Computed values

## H_i in amorphous SnO2, electron chemical potential at the CBM, ½H2 as the reservoir
HSE06 results
remark: a learned potential made the glass; not checked against measurements
site-to-site standard deviation of the formation energy in charge state +1: 0.29 eV
site-to-site standard deviation of the defect formation energy (q = -1, hydride only for q = -1): 0.58 eV

## oxidation of the Si–Si bond in the silicon cluster model SiF3–SiH(SiH3)2 by aqueous peracetic acid, microsolvated by 3 additional H2O, c(etchant) = 1 mol/L, oxidation in multiple steps
B3LYP-D4/C-PCM results
remark: this method missed its lab check
G(top) − G(bottom) at 25 °C for the two points that set the ωB97M-V barrier: 36.1 kJ/mol

## α-Al2O3 (R-3c), Zn on Al's site next to interstitial H, net spin 0 μB at charge 0 and 1 μB at charge -1, in a metastable form at charge 0
r2SCAN results
remark: one charge is never the lowest (negative U); one vibration describes it poorly; from an extrapolated curve; such barriers missed their lab check, and real ones can be far lower
classical barrier for electron capture at charge state 0 (configuration-coordinate diagram): 0.48 eV
Marcus electron-capture barrier, q = 0: 0.23 eV

## the reaction Al(CH3)3Cl* + NiCl* → Al(CH3)2Cl* + Ni(CH3)Cl* on Al-terminated Ni2Al3(10-11)
harmonic transition-state theory on rev-vdW-DF2 results
remark: this method missed its lab check on barriers; the barrier may be far too high, as the path may not begin at the reactant's lowest pose; only an estimate, as no saddle converged
log10 of the forward rate constant in s⁻¹ at 200 °C, per site at unit coverages: -3.9
log10 of the forward rate constant in s⁻¹ at 300 °C, per site at unit coverages: -1.5
log10 of the forward rate constant in s⁻¹ at 400 °C, per site at unit coverages: 0.2
log10 of the reverse rate constant in s⁻¹ at 300 °C, per site at unit coverages: -5.2

## amorphous Ga-Zn-O with Ga:Zn = 2:1, Ga atom (with a share of the trapped electrons; neighbours O at 1.90, 1.95 and 1.95 Å; nearest metal Ga at 2.50 Å; 1.09 Å from the defect) at an O vacancy with one H 3.0 Å away (charge -1; as H on metal; the missing O was bonded to 2 Ga and 2 Zn; the metals nearest to the vacant site are Ga at 1.1 Å, Ga at 1.7 Å, Zn at 2.5 Å, Ga at 3.2 Å and Zn at 3.4 Å)
r2SCAN results
remark: not checked against measurements; a learned potential made the glass; metals trap two of the electrons; includes a lasting rearrangement of the glass; without the cell's charged background, about 0.2 eV higher per unit of positive charge; with the core hole its sign may differ
initial-state contribution to the Ga 1s binding energy shift from the average over Ga atoms in the defect-free film: 0.11 eV
initial-state contribution to the Ga 1s binding energy shift, referenced to the same atom with no defect present: 0.42 eV

## HfZrO4 (Pc, #7), lanthanum substitutional on hafnium paired with the hydrogen interstitial, polar orthorhombic phase, Hf and Zr in alternate (001) planes, charge 0, atom: O with 2 Zr at 2.13 to 2.23 Å, 1 Hf at 2.17 Å and 1 La at 2.45 Å, 2.4 Å from the defect
PBEsol ΔSCF on r2SCAN geometries results
remark: such values missed their lab check
O 1s BE shift referenced to the same crystallographic site in the pristine host: -0.32 eV
O 1s core-level binding energy shift relative to the average over O sites in the perfect crystal: -0.09 eV

## amorphous In-Ga-O with In:Ga = 2:1, O atom (bonded to 2 In and 1 Ga; 3.88 Å from the defect) at an O vacancy (charge 0; the missing O was bonded to 4 In; nearest metals In at 1.8 Å, In at 1.9 Å, In at 2.4 Å, In at 2.5 Å and Ga at 3.5 Å)
r2SCAN results
remark: not checked against measurements; a learned potential made the glass; with the core hole its sign may differ
initial-state contribution to the O 1s binding energy shift from the average over O atoms in the defect-free film: -0.02 eV
initial-state contribution to the O 1s binding energy shift, referenced to the same atom with no defect present: -0.10 eV

## ZrI4 on the Al-terminated (110) surface of D0₂₃ ZrAl3
rev-vdW-DF2 results
remark: this method missed its lab check
ΔE_ads (negative for stable adsorption): -2.77 eV
energy of formation from Zr(s), HI(g) and H2(g): -7.85 eV

## gas-phase dissociative electron attachment e⁻ + AsPhCl2 → AsCl2 + Ph⁻
CCSD(T)//ωB97X-D3(BJ) results
remark: not checked against measurements
thermochemical threshold at 0 K: 2.03 eV

## Si0.5Ge0.5(100) with OH at each dimer's Si site and H at its Ge site, arranged on alternate sides of the dimer row, band of the antisymmetric C-H stretch of CH3 bonded to N (the higher in wavenumber of 2 such; 3 modes per cell) at the reacting site after the step O-H* + Hf(NMe2)4 → O-Hf(NMe2)3* + HNMe2, cell area 1.2 nm²
r2SCAN+rVV10 results
remark: one random arrangement of the alloy; the product may have lower forms
intensity-weighted centroid of the harmonic frequencies: 3075 cm-1
anharmonic vibrational frequency in the Morse approximation: 2943 cm-1
harmonic frequency ω of the deuterated analog (D for H): 2275 cm-1

## gaseous Co(NH2)(iPr-amd), name: amido(N,N'-diisopropylacetamidinato)cobalt
binary-encounter-Bethe (BEB) theory on G0W0 levels//ωB97X-D3(BJ) results
remark: not checked against measurements
kiz (Maxwellian, Te = 2 eV): 1.1e-15 m³/s
kiz (Maxwellian, Te = 3 eV): 7.6e-15 m³/s
kiz (Maxwellian, Te = 5 eV): 4.5e-14 m³/s
kiz (Maxwellian, Te = 10 eV): 2.3e-13 m³/s

## breaking of the Si–O bond in the SiO2 model compound Si(OSiH3)(OH)2-OH by the HO2⁻ ion (its O–O bond remaining unbroken) under aqueous conditions, with 3 extra explicit water molecules and 1 M etchant, via an associative route
PBE0-D3(BJ)/SMD//B3LYP-D4 results
remark: this method missed its lab check
Gibbs energy change ΔG for forming the prereaction complex from the separated reactants at 25 °C: -21.0 kJ/mol
Gibbs free energy change at 25 °C from the separated reactants to transition state 1 (Si-O bond-forming step): 22.3 kJ/mol
ΔGIM relative to the sum of the isolated reactants (adduct intermediate, T = 25 °C): 8.7 kJ/mol
ΔG(TS2, Si–O cleavage + H transfer) vs. separated reactants at 25 °C: 55.2 kJ/mol
G(product complex) − G(separated reactants) at 25 °C: 1.8 kJ/mol

## amorphous 1:2:1 indium-gallium-zinc oxide, In atom (bonded to 6 O; 2.70 Å from the defect) at interstitial H (charge -1; as a hydroxyl; nearest metals Zn at 2.3 Å, Ga at 2.6 Å, In at 2.7 Å, In at 2.7 Å and In at 2.8 Å)
r2SCAN results
remark: not checked against measurements; a learned potential made the glass; metals trap two of the electrons, and in HSE06 such forms are almost never as stable as charge +1; includes a lasting rearrangement of the glass; without the cell's charged background, about 0.2 eV higher per unit of positive charge; with the core hole its sign may differ
initial-state contribution to the In 1s binding energy shift from the average over In atoms in the defect-free film: -0.26 eV
initial-state contribution to the In 1s binding energy shift, referenced to the same atom with no defect present: 0.02 eV

## GaN, beryllium substitutional on gallium paired with a gallium-site vacancy, total magnetic moment 2 μB for q = 0 and 3 μB for q = -1
HSE06 results
remark: the same atoms are lower as another defect; may be a broken-symmetry spin state; the spin is unsure
generalized coordinate change ΔQ, charge states 0/-1: 1.85 amu^½ Å
max. atomic displacement, 0/-1: 0.19 Å

## (10-10) face of AlN with one F adsorbed on each topmost Al site and one H on each topmost N site, etch step *Al + *NH2 + HCl(g) → *Al-Cl + NH3(g) (HCl turning NH2 into NH3; once the site has reacted with 1 HCl), 0.93 nm² surface cell
RPBE//r2SCAN+rVV10 results
remark: not checked against measurements; a higher saddle may lie on the way; includes the relief of any strain from the step before; the saddle covers only a later part of the step; the saddle covers only part of the step
reverse energy barrier ΔE‡ relative to an intermediate: 3.12 eV

## h-BN (P6_3/mmc, #194), boron-on-nitrogen antisite defect paired with a boron-on-nitrogen antisite defect, at the measured lattice, charge +1, spin 1/2, about Cs symmetry, nucleus: N with 3 B at 1.45 Å, 3.56 Å from the atom with the most spin, mean of 2 alike
HSE06 results
site-projected net spin of p character (PAW sphere): 0.021 electrons

## monoclinic (P21/c) HfO2 with Ti on 6.25% of the cation sites, clamped to the polar phase's (001) plane at +2% biaxial strain, in its own lowest orientation, one quasi-random Hf30Ti2O64 cell
LDA results
remark: not checked against measurements
relative energy with respect to the ferroelectric Pca2_1 film: -84.7 meV per formula unit

## α-Ta, migration of the Re_Ta–V_Ta pair, path: the lowest for long-range travel
PBEsol results
remark: this method missed its lab check
lowest principal component of the activation elastic dipole tensor, transition state minus the orientation average of the ground state (positive if the crystal expands): 0.9 eV
middle principal value of the elastic dipole difference between the transition state and the orientational average of the ground state, positive for expansion: 1.5 eV
highest principal value of the activation elastic dipole tensor (saddle point minus orientation-averaged ground state, positive for expansion): 1.5 eV

## amorphous 2:1:3 indium-gallium-zinc oxide, In atom (bonded to 5 O; to 6 O without the defect; 2.54 Å from the defect) at an O vacancy (charge 0; the missing O was bonded to 3 In and 1 Zn; nearest metals In at 1.9 Å, Zn at 2.3 Å, In at 2.4 Å, In at 2.5 Å and Zn at 2.8 Å)
r2SCAN results
remark: such values missed their lab check, which had only other elements; a learned potential made the glass; it may ionize in a larger cell
C_Q(¹¹⁵In): 239 MHz
asymmetry parameter η of the electric field gradient tensor: 0.63

## HfC (Fm-3m, #225), vacancy-mediated cobalt diffusion, C-site species + V_C pair, chemical-potential range cut off by elemental precipitation or spontaneous vacancies, stability against other compounds not imposed
PBEsol on r2SCAN geometries results
remark: the same calculation in r2SCAN missed its lab check; a lower path may be missing; diffusion in real samples may be far faster
Ea for diffusion, equilibrium cv, Hf-rich: 1.99 eV
Ea for diffusion, equilibrium cv, C-rich: 3.21 eV

## HfSe2 (P-3m1, #164), (10-10) cleavage, 1T, cut between planes spaced 1.08 Å apart, Se on both fracture faces
r2SCAN+rVV10 results
remark: on a k-mesh that may miss the band edges
computed energy gap Eg with the separation across the cleavage plane rigidly increased by 1.05 Å: 0.80 eV
computed energy gap Eg with the separation across the cleavage plane rigidly increased by 1.4 Å: 0.81 eV
computed energy gap Eg with the separation across the cleavage plane rigidly increased by 1.9 Å: 0.82 eV
computed energy gap Eg with the separation across the cleavage plane rigidly increased by 2.6 Å: 0.83 eV
computed energy gap Eg with the separation across the cleavage plane rigidly increased by 3.6 Å: 0.84 eV

## detachment of CO from surface-bound Co(CO), with both CO and Co staying adsorbed, on Co(0001)
harmonic transition-state theory on r2SCAN+rVV10//rev-vdW-DF2 results
remark: the same calculation in rev-vdW-DF2 missed its lab check on barriers; a ligand is bound by another atom than usual
log10 of the forward rate constant in s⁻¹ at 200 °C: 12.2
log10 of the forward rate constant in s⁻¹ at 300 °C: 12.3
log10 of the forward rate constant in s⁻¹ at 400 °C: 12.4

## ZrSi2 (Cmcm, #63), free-standing [100] nanowire (d = 0.42 nm), 3 atoms/cell, cell formula ZrSi2
r2SCAN results
remark: magnetic here, unlike the bulk, perhaps spuriously; another spin state competes
largest atomic moment, m_max: 0.81 μ_B
lowest site magnetic moment (largest moment taken as positive): -0.01 μ_B
signed sum of atomic magnetic moments in the 3-atom cell: 0.80 μ_B

## the gas-phase dissociation MoCl5(thf)⁻ → MoCl5⁻ + THF, thf: tetrahydrofuran
ωB97M-V//ωB97X-D3(BJ) results
remark: not checked against measurements; far from the other functionals
ΔE of dissociation at 0 K: 0.57 eV